Task: estimate the HSE06 ΔSCF on r²SCAN geometries result for an O atom (neighbours Ga at 1.85 Å (which has 4 O), In at 2.08 Å (6 O), In at 2.16 Å (6 O)) in non-crystalline In-Ga oxide of metal composition In:Ga = 3:1 (quenched structure 6, no defects) (remark: not checked against measurements; a learned potential made the glass).
Answer: core-level O 1s binding-energy shift (relative to its element's mean in the defect-free film) 0.15 eV

Task: estimate the r²SCAN ΔSCF on HSE06 geometries result for an O atom (bonded to 2 Si at 1.62 Å with an angle of 138°; 2.2 Å from the defect's centre; 1.8 Å into the amorphous SiO2 from the interface) at a Si dangling bond (backed by two O and one Si) with added Cl (charge 0; 1.8 Å into the amorphous SiO2 from the interface) in a stack of SiO2 on strained Si0.75Ge0.25(110) lattice-matched in plane to Si (remark: atoms' shifts narrowly missed their lab check; one small model of the interface).
Answer: core-level O 1s binding-energy shift (relative to the same atom without the defect) 0.19 eV

Task: estimate the LAK ΔSCF on r²SCAN geometries result for an O atom (neighbours Ga at 1.87 Å (which has 4 O), Ga at 1.94 Å (4 O), Zn at 2.06 Å (3 O), Zn at 2.07 Å (5 O); 3.0 Å from the defect) at an O vacancy (charge 0; the missing O was bonded to 2 Ga and 1 Zn; nearest metals Zn at 1.3 Å, Ga at 1.6 Å, Ga at 2.8 Å, Ga at 3.2 Å and Ga at 3.5 Å) in amorphous Ga-Zn oxide (Ga:Zn = 2:1) (remark: not checked against measurements; a learned potential made the glass; includes a lasting rearrangement of the glass).
Answer: core-level O 1s binding-energy shift (relative to its element's mean in the defect-free film) 0.14 eV

Task: estimate the HSE06 ΔSCF on r²SCAN geometries result for the vacancy–titanium complex (V(Ga)–Ti(Ga)) in monoclinic Ga2O3 (charge -2, on the Ga site with 4 O at 1.84 to 1.87 Å, atom: O with 3 Ga at 1.89 to 1.94 Å, 2.0 Å from the defect) (remark: such values missed their lab check).
Answer: core-level O 1s binding-energy shift (relative to the same site in the perfect crystal) -1.94 eV and core-level O 1s binding-energy shift (relative to the mean over O's sites in the perfect crystal) -1.84 eV